optB88-vdW predicts that Ni$_{4}$P$_{4}$SrZr (C2/m, #12) (-1.5% (100) biaxial strain) has a density of states within about 0.2 eV of the Fermi level of 0.314 states/eV per atom.
GFN1-xTB (tight binding) gives NbSSe (P-3m1, #164) a density of states within about 0.2 eV of the Fermi level of 1.521 states/eV per atom.
PBE+rVV10L gives Co3PdGeSi3 (R3) (-3.6% uniaxial strain along [0001], other dimensions held) a density of states within about 0.2 eV of the Fermi level of 0.420 states/eV per atom.
LDA predicts that CNNbTa (P4/mmm, #123) has a density of states within about 0.2 eV of the Fermi level of 0.394 states/eV per atom and a mean Fermi velocity of 8.460 10⁵ m/s.
AM05 gives AuCu3-type ScIn3 (Pm-3m) a density of states within about 0.2 eV of the Fermi level of 0.494 states/eV per atom, a shear modulus (Hill average) of 28.29 GPa, a Young's modulus (Hill average) of 73.99 GPa, an elastic constant C11 of 102.1 GPa, an elastic constant C12 of 45.11 GPa and an elastic constant C44 of 28.15 GPa.
LDA gives Ti (I4/mmm, #139) a density of states within about 0.2 eV of the Fermi level of 2.038 states/eV per atom and a mean Fermi velocity of 3.073 10⁵ m/s.
AM05 predicts that CaF2-type CoSi$_{2}$ (-2.25% (111) biaxial strain) has a density of states within about 0.2 eV of the Fermi level of 0.330 states/eV per atom and a mean Fermi velocity of 7.588 10⁵ m/s.
r2SCAN gives ScTaS2 (P-3m1) a density of states within about 0.2 eV of the Fermi level of 0.291 states/eV per atom and a mean Fermi velocity of 3.225 10⁵ m/s.
rev-vdW-DF2 predicts that Ge$_{2}$Ta (I4/mmm, #139) ([100] axis strained uniaxially by +2%) has a density of states within about 0.2 eV of the Fermi level of 0.289 states/eV per atom, a mean Fermi velocity of 7.735 10⁵ m/s, an energy relative to the unstrained cell of 3.738 meV/atom and a uniaxial stress, positive in tension of 3.387 GPa.
LDA predicts that LiCaAlP2 (Pmmm) (-2.25% biaxial strain in the (001) plane) has a density of states within about 0.2 eV of the Fermi level of 0.488 states/eV per atom and a mean in-plane stress, positive in tension of -0.553 GPa.
PBEsol gives AlNaPb (P4/nmm, #129) (remark: doubtful) a density of states within about 0.2 eV of the Fermi level of 0.203 states/eV per atom.
r2SCAN gives Ta3Ti (Cmmm) a density of states within about 0.2 eV of the Fermi level of 1.534 states/eV per atom and a mean Fermi velocity of 3.478 10⁵ m/s.